Computed values

## amorphous oxide with a metal composition of In:Ga:Zn = 2:1:1, O atom (neighbours Ga at 1.88 Å (which has 4 O), Ga at 2.01 Å (4 O), Zn at 2.07 Å (4 O), In at 2.24 Å (5 O); 2.52 Å from the defect) at an O vacancy (charge +2; the missing O was bonded to 2 Ga and 1 Zn; nearest metals Ga at 1.8 Å, Zn at 1.9 Å, Ga at 2.7 Å, Ga at 2.7 Å and Ga at 3.4 Å), 1 eV broadening, energy scale calibrated to ZnO's measured peak
r2SCAN with a full core hole results
remark: such values missed their lab check; a learned potential made the glass
O K-edge absorption onset at a cross section of 0.25 Mb: 532.76 eV
center of mass of the O K-edge XAS spectrum between 528 and 548 eV: 538.21 eV
energy position of peak 1 of 2 in the O K-edge X-ray absorption near-edge structure: 535.0 eV
E<sub>peak</sub> (O K-edge XAS, 2nd of 2 peaks): 537.1 eV

## SrO (Fm-3m), cleavage on the (211) plane
r²SCAN results
remark: this method missed its lab check; may depend on the slab's thickness; leaves out plastic flow and lattice trapping
Griffith fracture toughness K_Ic: 0.64 MPa m^0.5

## the reaction TaH3Cp2* → TaH3(Cp)* + (Cp)* on N-terminated ε-TaN(10-11)
harmonic transition-state theory on rev-vdW-DF2 results
remark: this method missed its lab check on barriers; an adsorbate's ring lies on the surface, and has nearly left its metal; it probably has a faster way to split
log10 of the rate constant of the forward reaction in s⁻¹ at 200 °C: 8.4
log10 of the rate constant of the forward reaction in s⁻¹ at 300 °C: 9.3
log10 of the rate constant of the forward reaction in s⁻¹ at 400 °C: 10.0

## substitutionally In-doped w-CdS (P6₃mc), In_Cd at 1.39% site fraction of the Cd sublattice, 2.8×10²⁰ cm⁻³, periodic array of neutral dopants, at the undoped r2SCAN+rVV10 lattice, no spin-orbit coupling
r²SCAN results
remark: the same calculation in HSE06 missed its lab check
band-filling shift of the absorption edge for as many electrons in the rigid bands of the dopant-free host: 0.768 eV
Drude effective mass of the dopant-free host with as many conduction electrons, modelled with rigid bands: 0.305 m_e
ħω_p (unscreened, undoped host in the RBA, equal electron density): 1.12 eV

## near-interface N vacancy in Al<sub>2</sub>SiO<sub>5</sub>/GaN(0001), 1.5 Å into the GaN from interface 1, the Ga face, (0001), of GaN against Al2SiO5
HSE06 results
remark: one site in one model; shallow levels aren't counted; the defect moves or rebonds away from this site; includes a wider rearrangement of the stack
stable charge state at the VBM of GaN: 3 e
q (E<sub>F</sub> at GaN CBM): -1 e

## regular Si-Si bond with added OH near the interface of Si4O5N2 on Si(001), 1.0 Å into the Si from interface 1
HISS results
remark: one site in one model; a lower structure may be missing; the defect moves or rebonds away from this site; the same calculation in HSE06 missed its lab check
(+1/-1) charge transition level above the Si VBM: 1.22 eV

## Al substituting for Hf at the (110) twin boundary in monoclinic HfO<sub>2</sub>, most stable site, charge -1, one solute atom per 1.15 nm²
r²SCAN results
remark: no finite-size charge correction
shortest Al–O interatomic distance involving the solute: 1.84 angstrom
Bader charge of solute Al: 2.59 e
V<sub>Voronoi</sub> of the Al solute: 8.5 Å^3

## gas-phase reaction NbCl<sub>5</sub> + CH<sub>3</sub>SH → Nb(CH<sub>3</sub>S)Cl<sub>4</sub> + HCl
transition-state theory with Eckart tunneling on r2SCAN-D4//ωB97X-D3(BJ) results
remark: the same calculation in ωB97M-V missed its lab check on rates
base-10 logarithm of the limiting high-pressure rate constant k<sub>∞</sub> in cm³ molecule⁻¹ s⁻¹ at 100 °C: -15.3
base-10 logarithm of the limiting high-pressure rate constant k<sub>∞</sub> in cm³ molecule⁻¹ s⁻¹ at 200 °C: -15.1
base-10 logarithm of the limiting high-pressure rate constant k<sub>∞</sub> in cm³ molecule⁻¹ s⁻¹ at 300 °C: -14.9
base-10 logarithm of the limiting high-pressure rate constant k<sub>∞</sub> in cm³ molecule⁻¹ s⁻¹ at 400 °C: -14.7

## amorphous In-Zn oxide (In:Zn = 1:3), O atom (bonded to 1 In and 2 Zn; 2.94 Å from the defect) at an O vacancy with one H 3.9 Å away (charge -1; as H on metal; the missing O was bonded to 1 In and 3 Zn; the metals nearest to the vacant site are Zn at 1.5 Å, Zn at 1.7 Å, Zn at 1.8 Å, Zn at 2.6 Å and Zn at 2.9 Å)
HSE06 on r2SCAN geometries results
remark: such values missed their lab check; a learned potential made the glass; metals trap two of the electrons, and in HSE06 such forms are almost never as stable as charge +1
¹⁷O quadrupole coupling constant (C_Q): 5.33 MHz

## amorphous Si<sub>40</sub>O<sub>40</sub>N<sub>18</sub>C<sub>10</sub>H<sub>14</sub> cell representing SiOCN with 11 at.% H, reaction Si-O + HBr → Si-Br + H-O of one molecule with one Si-O bond, at one 1.67 Å bond picked for a low product, with the attacked Si bonded to 3 O and 1 C, and the leaving O to 2 Si at an angle of 153° to the bond
r2SCAN+rVV10 results
remark: this method missed its lab check on reaction energies; the glass is a bond-switching model
overall reaction energy from the free gas molecule and guest-free glass to the product (negative if downhill): -0.36 eV

## NH<sub>2</sub> on alpha-cristobalite SiO<sub>2</sub>(101) bearing 4.9 surface Si-H bonds per nm², coverage 0.61 per nm², intact
HSE06-D3//r2SCAN+rVV10 results
remark: not checked against measurements; at best metastable, as a reacted form is lower in r2SCAN+rVV10
E<sub>ads</sub> (negative for stable adsorption): -0.14 eV

## Si solute at the Σ9 (114)[1-10] STGB in fcc Rh, substituting for Rh, 3.26 solute atoms per nm²
PBEsol + Landauer transport results
remark: the same calculation in r2SCAN missed its lab check on pure metals' clean boundaries; may not be converged
change in specific resistance relative to the clean grain boundary: 0.049 fΩ m²
specific resistance: 0.468 fΩ m²
mean electron reflectance: 52.4 %
G/A (Landauer): 1.121 ×10¹⁵ S/m²

## otherwise uncovered (2×1) Si(001) with SB steps in the rebonded configuration, reaction Cl* + H* → HCl(g) (recombinative desorption) at the two atoms of the upper terrace's last dimer (Ge-Cl and Ge-H), 4.73 nm² cell
HSE06-D3(BJ)//r2SCAN+rVV10 results
remark: r2SCAN+rVV10 missed its lab check on barriers; a structure isn't fully relaxed; the saddle may be that of another motion; the steps were kept buckled, though a level form with spins is lower in some methods
activation barrier: 1.81 eV
E<sub>a</sub>,rev (from adsorbed products): 0.09 eV
energetic span of the reaction path, desorption included (largest rise from any state to a later one): 1.89 eV

## the reaction Mo(C6H6)(CO)* → Mo(CO)* + C6H6* on Mo(110)
harmonic transition-state theory on RPBE//rev-vdW-DF2 results
remark: an adsorbate's ring lies on the surface, and has nearly left its metal; close to its periodic image, so may depend on the cell's size
log10 of the rate constant of the forward reaction in s⁻¹ at 200 °C: 6.0
log10 of the rate constant of the forward reaction in s⁻¹ at 300 °C: 7.3
log10 of the rate constant of the forward reaction in s⁻¹ at 400 °C: 8.2

## FE PbZr<sub>0.5</sub>Ti<sub>0.5</sub>O<sub>3</sub> (tetragonal, P4mm, (001) orientation) between the Rh-terminated faces of two RhAl(001) electrodes shorted together, 17 cation planes thick, ending in (Zr,Ti)O2, ordered alloy, CsCl-type RhAl strained to fit the film, abrupt single-domain model
PBEsol on r2SCAN+rVV10 geometries results
remark: not checked against measurements; the electrode is strained by up to 5.2%; carriers spilled into the film in r2SCAN+rVV10, so barriers and fields reflect a pinned band edge, not the interface
out-of-plane electric field in the film (negative when opposite to the polarization): -3.9 MV/cm

## aqueous cleavage of the Al-O bond of Al(OH)2(H2O)-OSi(OH)3 (a cluster model of a silicate of Al) by water (helped by NH3), 3 further explicit waters, etchant at 1 mol/L, hydrolysis
LC-ωPBE-D3(BJ)/SMD//B3LYP-D4 results
remark: this method missed its lab check; the metal has fewer neighbors than in many solids, so may react far more easily than its film; the metal may hold too few waters; ωB97M-V's barriers on metals are below measured ones; forms with a further bridge, which can be much lower, were left out
free energy of activation ΔG<sub>act</sub> (25 °C, max. rise from reactants or any prior minimum): 70.6 kJ/mol
log10 of the Eyring rate constant per bond (s⁻¹) at 25 °C and 1 M etchant: 0.4

## decomposition of adsorbed cyclo[CH<sub>2</sub>CH<sub>2</sub>CH<sub>2</sub>CHCHCH] to adsorbed 1,3-cyclohexadiene and adsorbed H on Ir(100), chd: 1,3-cyclohexadiene
r2SCAN+rVV10//rev-vdW-DF2 results
remark: the same calculation in rev-vdW-DF2 missed its lab check
activation barrier relative to the adsorbed reactant: 0.36 eV

## β-Si3N4 (P63/m), Ta on Si's site
G₀W₀@r2SCAN + r2SCAN relaxation energies results
remark: spin-orbit coupling matters here, and is left out; less sure for a partly filled d or f shell; an unsure finite-size correction; the host's gap may be too narrow; not converged with the cell's size; not checked against measurements
charge-state transition level (3−/−) referenced to the VBM: 5.18 eV

## the aqueous equilibrium [Mn(H2O)6]³⁺ + C2H4O7P2⁴⁻ ⇌ [Mn(C2H5O7P2)(OH)(H2O)3]⁻ + 2 H2O, ligand, in any protonation state: 1-hydroxyethane-1,1-diphosphonate
ωB97M-V/C-PCM//B3LYP-D4 with no outer waters results
remark: the same calculation in ωB97M-V/SMD missed its lab check
log10 of the stability constant at 25 °C: 90.8

## Pd2Si (P-62m), free-standing 0.19 nm thick (0001) film, 1 atomic layer, both faces Pd/Si-terminated and cut 1.75 Å above the next Pd/Si layer, 300 K, current along [11-20]
PBEsol + non-self-consistent spin-orbit coupling on rescaled r2SCAN geometries results
remark: not checked against measurements
ballistic conductance per unit width at E − E<sub>F</sub> = +0.1 eV: 3.81 G₀/nm

## Ga7AlAs8 (F-43m), Au on Al's site, an ordered alloy
r²SCAN results
remark: this charge state isn't settled
nearest-neighbour Au–As distance, charge state 0: 2.47 angstrom
off-center displacement of Au (charge state 0): 0.06 angstrom

## 3C-gallium(III) phosphide, point defect Zr<sub>Ga</sub>, charge -1, spin 1, about Td symmetry, nucleus: P with 4 Ga at 2.35 to 2.36 Å, 9.74 Å from the atom with the most spin, mean of 12 alike
DD-PBE0 on HSE06 geometries results
remark: a mean over unlike nuclei or directions
atomic spin population (Voronoi partitioning): 0.003 electrons

## 4H-SiC (P63mc), Al on Si's site next to Be on Si's site, 4H polytype, charge -1, spin 1, on the hexagonal site of Si and the hexagonal site of Si, about C1 symmetry, nucleus: Be with 3 C at 1.78 to 1.90 Å, part of the defect, 2.19 Å from the atom with the most spin
HSE06 results
remark: the ground state is unsure
isotropic hyperfine coupling constant for ⁹Be: 3.96 MHz
dipolar hyperfine coupling constant T of ⁹Be (A∥ = a<sub>iso</sub> + 2T): 0.76 MHz
atomic spin population (Voronoi partitioning): 0.115 electrons
l = 0 projected spin population in the atom's PAW sphere: -0.005 electrons
p-projected spin magnetization within the atom's PAW sphere: 0.062 electrons

## V on Si's site with added H near the interface of nitrided SiO2 on the polar faces of 4H-SiC, 3.1 Å into the 4H-SiC from interface 1, the Si face, (0001), of 4H-SiC against nitrided SiO2
HSE06 results
remark: one site in one model; this method missed its lab check
isotropic V-51 hyperfine coupling constant of the atom with the largest spin density, charge state -1: -132.2 MHz